Simulation summary

Within PET-OMat-S+D3(BJ) (machine-learned potential), WMoS<sub>2</sub>Se<sub>2</sub> [P-6m2] (remark: without LO-TO splitting) is found to have a top zone-centre optical mode of 451 cm-1.

Pt<sub>3</sub>NiGeSi<sub>3</sub> [Pm] (5 GPa) was studied in DFT-PBEsol, where its mean atomic volume equals 14.1 A^3/atom.

WO3 [Pm-3m] (+1.2% uniaxial strain along [111]) was studied in DFT-PBE (remark: doubtful), where its lowest Γ-point phonon frequency excluding acoustic modes (imaginary reported as negative) equals -312.3 cm-1.

Ta<sub>2</sub>NbAl<sub>9</sub> [Fmmm] (uniaxial [001] strain of -0.8%) was studied in DFT-PBEsol, where its near-Fermi-level density of states (DOS, window half-width ≈ 0.4 eV) equals 0.181 states/eV per atom, its E(ε) − E(0) equals 0.977 meV per atom and its uniaxial normal stress (compression negative) equals -2.519 GPa.

Within DFT-PBEsol, Zn<sub>2</sub>SSe [P3m1] (ordering with P3m1 symmetry, 38% of pairs unlike) (remark: doubtful: it includes the strain energy of another functional's geometry) is found to have an energy difference ΔE with respect to the P63mc ordered configuration of -0.030 meV per atom.

Within rev-vdW-DF2, WHfS<sub>2</sub>Te<sub>2</sub> [P-6m2] (in the unit cell of WReS<sub>2</sub>Te<sub>2</sub>) is found to have a near-Fermi-level density of states (DOS, window half-width ≈ 0.2 eV) of 0.517 states/eV per atom.

Within MS2, GaAlP<sub>2</sub> [P3m1] is found to have a m<sub>e</sub>* of 0.36 m_0.

LaAlTa<sub>2</sub>S<sub>8</sub> [Cm] ((001)-plane biaxial strain: -3%, cell clamped out of plane) was studied in DFT-PBE, where its E(ε) − E(0) equals 19.12 meV per atom and its average in-plane stress (tensile positive) equals -4.481 GPa.

GaCrP [P-62m] (ε = +1.6% along [1-100], all other strain components zero) was studied in DFT-PBE, where its magnetization M equals 0.28 Bohr magnetons per atom.

Within SevenNet-l3i5 (machine-learned potential), Hf<sub>4</sub>PtMg [C2/m] is found to have a Hill-averaged shear modulus G<sub>H</sub> of 23.88 GPa, an aggregate Young's modulus Y (VRH) of 66.85 GPa, a Voigt-Reuss-Hill Poisson ratio ν<sub>VRH</sub> of 0.399, a longitudinal wave velocity of the polycrystalline aggregate of 3.371 km s⁻¹, a v<sub>t</sub> (polycrystal) of 1.379 km s⁻¹ and an elastic-constant Debye temperature T<sub>D</sub> of 169.6 K.

Within DFT-PBEsol, GaAl<sub>2</sub>P<sub>2</sub>N [Imm2] is found to have a mass density of 3.306 g/cm3, a ⟨d<sub>NN</sub>⟩ of 2.165 Å, an a-axis length of 3.614 Å, a b-axis length of 3.663 Å, a c lattice constant of 15.15 Å and a mean bond length between the N site and its 4 nearest neighbours of 2.041 Å.

Within DFT-PBEsol, Ga<sub>3</sub>V<sub>3</sub>As<sub>8</sub> [P-6] is found to have a near-Fermi-level density of states (DOS, window half-width ≈ 0.4 eV) of 0.493 states/eV per atom, a spin polarization ratio near the Fermi energy of 16.67 % and a highest spin moment of any atom of 0.263 Bohr magnetons.

KPb<sub>2</sub>O<sub>6</sub>I [Fm-3m] was studied in DFT-PBE, where its E<sub>f</sub> equals -0.80 eV atom⁻¹.

Within DFT-r2SCAN, AlCdInO4 [R3m] (at 7.5 GPa) is found to have a mean atomic volume of 11.7 A^3/atom.

Within DFT-r2SCAN, CdI2-type MnI<sub>2</sub> (8 GPa) (remark: not the ground state) is found to have a magnetization M of 1.67 Bohr magnetons per atom.

Within DFT (LDA), BaFeO<sub>3</sub> [Pm-3m] (+1.5% [001]/[110] shear strain) is found to have a near-Fermi-level density of states (DOS, window half-width ≈ 0.2 eV) of 0.243 states/eV per atom, a spin polarization ratio near the Fermi energy of -28.67 %, a highest spin moment of any atom of 2.694 Bohr magnetons, an E(ε) − E(0) of 1.051 meV per atom and a shear stress of 1.943 GPa.